Computed values

Within r²SCAN with HSE06 band edges, Br replacing S (BrS) in zinc blende CdS [F-43m, #216] (with the pure elements as reservoirs) (remark: not checked against measurements) is found to have a formation energy with Fermi level in mid gap of -0.43 eV and a most stable charge with Fermi level in mid gap of 1 e.